Calculated properties

- ordered Hg0.6Zn0.4Se0.4Te0.6 (#160), +2.4% strain applied along the [11-20] axis: Stillinger-Weber (force field) E_strained − E_unstrained 2.501 meV atom⁻¹, σ (uniaxial, tension positive) 1.197 GPa
- ordered Mg0.4Zn0.6O (#8), (001)-plane biaxial strain: -1.5%: DFT (PBE) electron band mass 0.24 mₑ
- Ga5AlN6 (#8): DFT (PBE) εs 10.5
- δ2-MoN, (0001)-plane biaxial strain: +0.5%: PBE+rVV10L density of states within about 0.2 eV of the Fermi energy 0.484 states/eV per atom, ⟨vF⟩ 6.856 10⁵ m/s, E_strained − E_unstrained 0.923 meV atom⁻¹, average in-plane normal stress (+ tensile, − compressive) 3.296 GPa
- TiS2 (#164): DFT (LDA) (remark: without LO-TO splitting) highest-frequency Γ mode without LO–TO splitting 389 cm^-1
- ordered Sn0.375Si0.125Ge0.5 (#156), -3.6% biaxial strain in (11-20), no Poisson relaxation: PBE0 (remark: doubtful: the step to a band edge, which was taken from another method's bands, may not hold here) calculated energy band gap 0.69 eV
- Y2AlBN4 (#8): rev-vdW-DF2 electron band mass 0.35 mₑ
- In3PAsSb (#156): DFT (PBEsol) (remark: doubtful: the k-mesh, or the interpolation on it, may be too coarse) longitudinal wave velocity of the polycrystalline aggregate 3.877 km s⁻¹, polycrystalline transverse sound velocity 1.992 km s⁻¹, θD from elastic constants 215.5 K
- Ir11Ni (#187), P = 2 GPa: DFT (r2SCAN) density of states within about 0.4 eV of the Fermi energy 1.190 states/eV per atom
- ordered Sn0.25Ge0.75 (#12): PET-OMat-S (machine-learned potential) volume per atom 27.0 Å^3/atom
- SnPtSe4 (#13), -0.8% strain applied along the [010] axis: rev-vdW-DF2 E_strained − E_unstrained 0.407 meV atom⁻¹, σ (uniaxial, tension positive) -0.765 GPa
- Si3Ge2Sn (#156): revPBE+SOC formation energy from the elements 0.11 eV atom⁻¹